DFT results

Task: estimate the r2SCAN result for Pd4Zr3P3 [Pnma, no. 62].
Answer: number of electrons in occupied 4d states per Zr atom 3.1, centre of gravity of the occupied Zr 4d states with respect to the Fermi energy -3.03 eV, number of electrons in occupied 4d states per Pd atom 9.1, centre of gravity of the occupied Pd 4d states with respect to the Fermi energy -3.87 eV, number of electrons in occupied 3p states per P atom 3.7 and centre of gravity of the occupied P 3p states with respect to the Fermi energy -4.82 eV

Task: estimate the r²SCAN+rVV10 result for SnPuCsCl6 [C2, no. 5].
Answer: mass density 3.58 g/cm³

Q: What does r2SCAN give for Cu5Ga2Al [I4/mmm]?
A: The electronic density of states at the Fermi level N(EF) is 0.21 per eV per atom.

Task: estimate the r2SCAN result for Ti2PtBa4O10 [Cmce, no. 64].
Answer: Vzz(Ti) -0.64 ×10²¹ V/m², ηQ(Ti) 0.69, absolute value of eQV_zz/h at the titanium nucleus 3.83 MHz and highest Ti NQR frequency 0.779 MHz

Q: What does r2SCAN give for Sn3PdLa2 [Pmm2, no. 25]?
A: The spectral reflectance R(λ) at 450 nm is 50 %, the spectral reflectance R(λ) at 550 nm is 48 %, the spectral reflectance R(λ) at 633 nm is 53 % and the spectral reflectance R(λ) at 650 nm is 53 %.

Q: What does r2SCAN give for LaZnAsN [R3m]?
A: The formation enthalpy is -0.87 eV atom⁻¹.

Task: estimate the r2SCAN result for Ga2AuBa2 [C2/c, no. 15].
Answer: stiffness coefficient c46 -1.7 GPa

Task: estimate the r²SCAN+rVV10 result for RbKTcCl6 [P-31c].
Answer: θCW -8.0 K